DFT (r2SCAN) run on C14 MoFe2 (10-13) finished: surface energy = 2.7 J/m²
r2SCAN+rVV10, averaged at 300 K run on Bi2 Ge2 S5 [Pnma] finished: mean hole mass = 1.04 mₑ
DFT (r2SCAN) run on GdRuPO [P4/nmm] finished: shear modulus = 54 GPa, Young's modulus = 141 GPa
DFT (r2SCAN) run on VSb6O12 [R-3] finished: volume = 15 Å³ per atom
DFT (r2SCAN) run on chalcopyrite-type LiPN2 (100) finished: surface energy = 2.3 J/m²
r2SCAN+U run on CuV2O6 (copper metavanadate) [P-1] finished: bulk modulus = 43 GPa
DFT (r2SCAN) run on Au2 In1 Mg3 [Pmc2_1] finished: energy of formation = -0.5 eV per atom
DFT (r2SCAN) run on Cu6 Sn5 [C2/c] finished: share of the positive part of the expansion at 300 K that modes with a negative Grüneisen parameter cancel, by r2SCAN = 0.00 %, mean linear thermal expansion at 300 K in the full quasi-harmonic approximation by r2SCAN = 20.0 10⁻⁶/K, mismatch between 8 × 10⁻⁶/K and the mean linear thermal expansion from 300 to 1000 K by r2SCAN = 10.27 10⁻⁶/K [experiment: linear thermal expansion coefficient 16.3 10⁻⁶/K (η, monoclinic, 298 to 333 K)]
DFT (r2SCAN) run on Al8SiO14 [Cm] finished: net moment = 0.0 μB per atom
DFT (r2SCAN) run on Si3 Y4 [I-43d] finished: density = 4.29 g/cm³, energy above competing phases = 6 meV/atom, cohesive energy = 5.18 eV/atom, states at Fermi level = 0.07 per eV per atom
Meep, on r2SCAN run on Cu2 In1 Tb1 [Fm-3m] finished: wire-grid extinction ratio at 365 nm = 27.3 dB, wire-grid transmittance at 365 nm = 65 %
Boltzmann equation in r2SCAN+U run on Ba2 O6 Sb1 Sc1 [Fm-3m] finished: share of the lattice thermal conductivity that is tunnelling between modes at 300 K by the Boltzmann equation in r2SCAN+U = 3.31 %, ratio of the best direction's lattice thermal conductivity to the worst's at 300 K by the Boltzmann equation in r2SCAN+U = 1.00, lattice thermal conductivity in its worst direction at 300 K by the Boltzmann equation in r2SCAN+U = 8.98 W/(m K), mean width of the phonons, as a share of their frequency, at 300 K by the Boltzmann equation in r2SCAN+U = 1.45 %, mean lattice thermal conductivity in r2SCAN+U at 300 K = 9.00 W/(m K)